First-principles data

Within HSE06, zinc-site tin next to the zinc vacancy in wurtzite zinc monoxide [P6₃mc, No. 186] (charge +2, spin 1, about Cs symmetry, nucleus: Zn with 4 O at 1.94 to 2.01 Å, 2.01 Å from the atom with the most spin, mean of 2 alike) (remark: the isotropic part lacks core polarization) is found to have a smallest-magnitude principal value of the ⁶⁷Zn hyperfine tensor of -8.69 MHz, a ⁶⁷Zn principal hyperfine coupling constant (intermediate in magnitude) of -9.24 MHz and a largest-magnitude principal value of the ⁶⁷Zn hyperfine tensor of -11.9 MHz.